Computed values

## indium gallium oxide (amorphous, 3 In per 1 Ga), In atom (neighbours O at 2.05, 2.10, 2.11, 2.12 and 2.32 Å; nearest metal In at 3.08 Å; 2.45 Å from the defect) at an O vacancy (charge +2; the missing O was bonded to 2 In and 1 Ga; nearest metals Ga at 2.3 Å, In at 2.5 Å, In at 2.5 Å, Ga at 2.6 Å and In at 2.9 Å)
LAK ΔSCF on r2SCAN geometries results
remark: not checked against measurements; a learned potential made the glass; without the cell's charged background, about 0.2 eV higher per unit of positive charge
EB(In 3d) − ⟨EB(In 3d, defect-free film)⟩: 0.80 eV

## amorphous In-Zn oxide (In:Zn = 2:1), In atom (with a share of the trapped electrons; neighbours O at 2.11, 2.13, 2.13 and 2.23 Å; nearest metal In at 3.07 Å; 2.0 Å from the defect) at an O vacancy (charge 0; the missing O was bonded to 3 In; nearest metals In at 1.6 Å, In at 2.0 Å, In at 2.1 Å, Zn at 3.6 Å and Zn at 3.6 Å)
LAK ΔSCF on r2SCAN geometries results
remark: not checked against measurements; a learned potential made the glass
EB(In 3d) − ⟨EB(In 3d, defect-free film)⟩: -0.07 eV

## melt-quenched amorphous InGaZnO₄ (quench rate 270 K/ps), In atom (with a share of the trapped electrons; neighbours O at 2.16, 2.28, 2.37 and 2.57 Å; nearest metal Zn at 2.99 Å; 2.62 Å from the defect) at interstitial H (charge -1; as a hydroxyl; nearest metals In at 2.4 Å, In at 2.6 Å, Zn at 2.6 Å, Zn at 2.8 Å and Ga at 2.9 Å)
LAK ΔSCF on r2SCAN geometries results
remark: not checked against measurements; a learned potential made the glass; it may ionize in a larger cell; metals trap two of the electrons, and in HSE06 such forms are almost never as stable as charge +1; includes a lasting rearrangement of the glass; without the cell's charged background, about 0.2 eV higher per unit of positive charge
EB(In 3d) − ⟨EB(In 3d, defect-free film)⟩: -0.55 eV

## amorphous oxide with a metal composition of In:Ga:Zn = 1:4:1, In atom (with a share of the trapped electrons; neighbours O at 2.16, 2.16 and 2.17 Å; nearest metal Zn at 2.63 Å; 4.05 Å from the defect) at an O vacancy holding one H (charge -1; as H on metal; the missing O was bonded to 1 In, 1 Ga and 1 Zn; nearest metals Ga at 1.7 Å, In at 2.0 Å, Zn at 2.2 Å, Ga at 3.2 Å and Ga at 3.7 Å)
LAK ΔSCF on r2SCAN geometries results
remark: not checked against measurements; a learned potential made the glass; metals trap two of the electrons, and in HSE06 such forms are almost never as stable as charge +1; without the cell's charged background, about 0.2 eV higher per unit of positive charge
EB(In 3d) − ⟨EB(In 3d, defect-free film)⟩: -0.75 eV

## amorphous oxide with a metal composition of In:Ga:Zn = 4:1:1, In atom (neighbours O at 2.14, 2.14, 2.15, 2.19 and 2.22 Å; H at 2.06 Å; nearest metal In at 3.19 Å; 2.06 Å from the defect) at an O vacancy holding one H (charge +1; as H on metal; the missing O was bonded to 3 In; nearest metals In at 2.1 Å, In at 2.2 Å, In at 2.2 Å, In at 3.0 Å and In at 3.5 Å)
r2SCAN ΔSCF results
remark: not checked against measurements; a learned potential made the glass; without the cell's charged background, about 0.2 eV higher per unit of positive charge
EB(In 3d) − ⟨EB(In 3d, defect-free film)⟩: 0.28 eV

## amorphous oxide with a metal composition of In:Ga:Zn = 10:1:1, metal with a share of the trapped electrons at an O vacancy holding one H (charge -1; with two electrons trapped on metals)
r2SCAN ΔSCF results
remark: not checked against measurements; a learned potential made the glass; without the cell's charged background, about 0.2 eV higher per unit of positive charge; most sites may ionize in a larger cell; some sites aren't minima in HSE06; some sites include a lasting rearrangement of the glass; most sites are probably less stable than at charge +1
site-averaged In 3d CLS in 3-fold oxygen coordination (6 sites, site BE minus mean In BE in the defect-free film): -0.35 eV
In 3d core-level shift (CLS) from the mean In 3d binding energy of the defect-free film, averaged over the 4 sites with 3 O and 1 H nearest neighbours: -0.21 eV
site-averaged In 3d CLS in 4-fold oxygen coordination (20 sites, site BE minus mean In BE in the defect-free film): -0.37 eV

## indium zinc oxide (amorphous, 1 In per 2 Zn), metal with a share of the trapped electrons at interstitial H (charge -1; with two electrons trapped on metals)
r2SCAN ΔSCF results
remark: not checked against measurements; a learned potential made the glass; without the cell's charged background, about 0.2 eV higher per unit of positive charge; most sites may ionize in a larger cell; most sites include a lasting rearrangement of the glass; most sites are probably less stable than at charge +1
site-averaged In 3d CLS (32 In sites, site BE minus mean In BE in the defect-free film): -0.35 eV
lower end of the range of In 3d binding-energy shifts ΔEb at 32 In sites (zero at the In mean of the film without defects): -0.89 eV
highest In 3d core-level shift among 32 In sites, relative to the mean In 3d binding energy of the defect-free film: 0.26 eV
site-averaged In 3d CLS in 3-fold oxygen coordination (12 sites, site BE minus mean In BE in the defect-free film): -0.27 eV
site-averaged In 3d CLS in 4-fold oxygen coordination (16 sites, site BE minus mean In BE in the defect-free film): -0.43 eV
site-averaged In 3d CLS in 5-fold oxygen coordination (4 sites, site BE minus mean In BE in the defect-free film): -0.28 eV

## amorphous In-Ga-Zn oxide (In:Ga:Zn = 2:1:3), In atom (with a share of the trapped electrons; neighbours O at 2.07, 2.21, 2.27 and 2.46 Å; nearest metal Zn at 2.55 Å; 1.76 Å from the defect) at an O vacancy (charge 0; the missing O was bonded to 1 In and 2 Zn; nearest metals Zn at 1.2 Å, In at 1.8 Å, Zn at 2.5 Å, Zn at 3.3 Å and Zn at 3.3 Å)
LAK ΔSCF on r2SCAN geometries results
remark: not checked against measurements; a learned potential made the glass
EB(In 3d) − ⟨EB(In 3d, defect-free film)⟩: -0.24 eV

## amorphous SiO2 on amorphous InGaZnO4, In atom (bonded to 4 O at 2.00 to 2.47 Å and 1 N at 2.15 Å; bonded to the added N; 0.1 Å into the amorphous SiO2 from the interface) at an O vacancy with added N (charge 0; spin moment 1 μB; 1.3 Å into the amorphous InGaZnO4 from the interface) in a stack
HSE06 ΔSCF results
remark: atoms' shifts narrowly missed their lab check; one small model of the interface; the mean of any spin-split line; includes this model's interface dipole
core-level shift (CLS) of In 3d from its mean binding energy inside the pristine (defect-free) amorphous InGaZnO₄: -0.02 eV

## a-In₂O₃, random atom, defect-free
r2SCAN ΔSCF results
remark: not checked against measurements; a learned potential made the glass
mean In 3d core-level binding-energy shift over 14 sites (relative to the In mean in the defect-free film): 0.01 eV
shift in In 3d core-electron binding energy (ΔCEBE) from the In average of the film without defects, minimum of 14 sites: -0.31 eV
highest In 3d core-level shift among 14 sites, relative to the mean In 3d binding energy of the defect-free film: 0.35 eV
1σ spread of the In 3d core-level binding-energy shift over 14 sites: 0.18 eV
mean O 1s core-level binding-energy shift over 56 sites (relative to the O mean in the defect-free film): 0.02 eV
shift in O 1s core-electron binding energy (ΔCEBE) from the O average of the film without defects, minimum of 56 sites: -0.59 eV

## amorphous oxide with a metal composition of In:Ga:Zn = 2:3:1, In atom (with a share of the trapped electrons; neighbours O at 2.11, 2.17 and 2.20 Å; nearest metal In at 2.98 Å; 2.42 Å from the defect) at interstitial H (charge -1; as a hydroxyl; nearest metals Zn at 2.2 Å, In at 2.4 Å, In at 2.6 Å, In at 2.8 Å and Ga at 3.3 Å)
LAK ΔSCF on r2SCAN geometries results
remark: not checked against measurements; a learned potential made the glass; metals trap two of the electrons, and in HSE06 such forms are almost never as stable as charge +1; without the cell's charged background, about 0.2 eV higher per unit of positive charge
EB(In 3d) − ⟨EB(In 3d, defect-free film)⟩: -0.22 eV